crystal & symmetry & system & theory & remark & result \\
\hline
MgCu2In2S5 & Cm & +4.5% biaxial strain in the (010) plane & PET-OMAD-S+D3(BJ) (machine-learned potential) & without LO-TO splitting & top zone-centre optical mode 360 1/cm \\
CaMgAsCl & R-3m, no. 166 & at 1.5 gigapascals & DFT (LDA) & doubtful: it relaxed to a cell whose proportions differ from the given one's by over 8% & volume per atom 22.0 Å3/atom \\
AgAu2Al & Cm & - & DFT (PBEsol) & doubtful: it relaxed to a cell whose proportions differ from the given one's by over 8% & Voigt-Reuss-Hill Poisson ratio ν_VRH 0.389; longitudinal sound speed in the polycrystalline material 3.741 km s⁻¹; vt (polycrystal) 1.596 km s⁻¹; θD from elastic constants 211.7 K \\
ω-titanium & - & +1.2% strain applied along the [1-100] axis & spline MEAM (force field) & without LO-TO splitting & top zone-centre optical mode 213 1/cm \\
CaMg2NP & P4/mmm, no. 123 & - & PET-OMAD-S (machine-learned potential) & - & lowest ω_opt(Γ) (< 0 if imaginary) -140.3 1/cm \\
InGeTe2 & R-3m, no. 166 & +1% axial strain along [1-100] at fixed cross-section & LDA (VWN) & - & mean density of states in a window of roughly ±0.2 eV centred on EF 0.447 states/eV per atom; average Fermi velocity 7.121 10⁵ m/s \\
PbGeO4 & P-42_1m, no. 113 & - & DFT (PBEsol) & - & ΔHf -1.24 eV per atom \\
AlAgSeS & P3m1, no. 156 & - & hybrid DFT (HSE06) & without LO-TO splitting & top zone-centre optical mode 451 1/cm \\
CaHgBr2 & R-3m, no. 166 & - & DSH & - & computed band-gap energy 5.02 eV \\
AgTeF6 & Fm-3m, no. 225 & biaxially strained by +0.8% in the (111) plane & vdW-DF-cx & - & volume per atom 20.3 Å3/atom \\
KErTe2 & R-3m & - & HISS & doubtful & computed band-gap energy 2.29 eV \\
ordered K0.5Na0.5AlSi & P4mm, no. 99 & - & DFT (r2SCAN) & - & volume per atom 23.3 Å3/atom \\
Ta5W & Cmmm, no. 65 & - & DFT (LDA) & - & mean density of states in a window of roughly ±0.4 eV centred on EF 1.125 states/eV per atom \\
MgCd2S2Te & Imm2, no. 44 & - & PET-OMAD-S (machine-learned potential) & - & volume per atom 27.0 Å3/atom \\
Zn2GeTe4 & I-42m, no. 121 & +1.5% strain applied along the [100] axis & B3PW91 & - & computed band-gap energy 1.75 eV \\
MgYNO & P4/mmm, no. 123 & - & r²SCANh & - & computed band-gap energy 2.22 eV \\
Ni3PdIn4 & Im-3m, no. 229 & - & MACE-MPA-0 (machine-learned potential) & - & lowest ω_opt(Γ) (< 0 if imaginary) 44.72 1/cm \\
Pb4SSe2Te & Pmm2 & - & optB86b-vdW & - & volume per atom 29.9 Å3/atom \\
CdZrNi2 & P4/mmm, no. 123 & - & DFT (PBEsol) & - & lowest ω_opt(Γ) (< 0 if imaginary) 104.5 1/cm; e-ph resistivity at 300 K (I ∥ ab) 27.51 μΩ cm; phonon-induced electrical resistivity in the c direction at 300 K 32.77 μΩ cm; electron-phonon coupling strength λ 0.621; electron MFP at 300 K 4.101 nm \\
Y3NbO7 & Cmcm & - & hybrid DFT (HSE06) & - & volume per atom 13.0 Å3/atom \\
SnGe3Si2N8 & R-3m & - & PET-OMat-S (machine-learned potential) & - & ΔHf -0.16 eV per atom \\
AlMo7 & P4/mmm, no. 123 & - & DFT (r2SCAN) & - & mean density of states in a window of roughly ±0.2 eV centred on EF 0.721 states/eV per atom \\
GaAlNP & R3m, no. 160 & - & DFT (PBEsol) & - & polycrystalline shear modulus in the Voigt-Reuss-Hill approximation 51.72 GPa; E_Hill 134.0 GPa; elastic stiffness c11 170.7 GPa; elastic stiffness c12 72.95 GPa; elastic stiffness c13 62.68 GPa; elastic stiffness c33 259.1 GPa \\
Y3Fe2In & P4/mmm, no. 123 & - & DFT (PBEsol) & - & crystal density 6.479 g/cm3; mean nearest-neighbour distance 2.963 Å; cell parameter a 3.406 Å; lattice parameter c 10.90 Å; ⟨d⟩ from the In site to its 14 NNs 3.382 Å \\
Ga2GeTe & I-42d, no. 122 & - & BEEF-vdW & - & volume per atom 28.4 Å3/atom \\
KLiO & I4/mmm & - & r²SCAN+rVV10 & doubtful & hole effective mass (harmonic mean over directions) 3.841 mₑ \\
Na2MoO2S2 & C2/c, no. 15 & - & SevenNet-l3i5 (machine-learned potential) & - & polycrystalline shear modulus in the Voigt-Reuss-Hill approximation 8.75 GPa; E_Hill 22.91 GPa; Voigt-Reuss-Hill Poisson ratio ν_VRH 0.310; longitudinal sound speed in the polycrystalline material 3.565 km s⁻¹; vt (polycrystal) 1.871 km s⁻¹; θD from elastic constants 220.4 K \\
W5Cr & P4/mmm, no. 123 & - & hybrid DFT (HSE06) & - & elastic stiffness c33 579.5 GPa; elastic stiffness c44 148.2 GPa; Voigt-Reuss-Hill Poisson ratio ν_VRH 0.281; longitudinal sound speed in the polycrystalline material 5.517 km s⁻¹; vt (polycrystal) 3.043 km s⁻¹; θD from elastic constants 408.3 K \\
Pb2HgS3 & C2/m & - & DFT (PBEsol) & - & bulk elastic modulus 48 GPa \\
ordered CuInSe1.5S0.5 & C2, no. 5 & at 4 gigapascals & DFT (r2SCAN) & doubtful: two programs disagree under PBEsol & crystal density 5.793 g/cm3 \\
KMg4Bi3 & R-3m, no. 166 & - & DFT (PBEsol) & without LO-TO splitting & top zone-centre optical mode 271 1/cm \\
Pb3Ge2Si & P3m1, no. 156 & - & DFT (PBEsol) & metallic, and in good metals electrons carry most of the heat; the lattice part leaves out scattering by electrons, so may be too high & lowest ω_opt(Γ) (< 0 if imaginary) 27.05 1/cm; direction-averaged lattice contribution to the thermal conductivity at 300 K 12.47 W/mK; lattice thermal conductivity perpendicular to the c axis at 300 K 12.35 W/mK; lattice thermal conductivity parallel to c (300 K) 12.71 W/mK; average lattice thermal conductivity of the isotopically pure crystal at 300 K 12.73 W/mK \\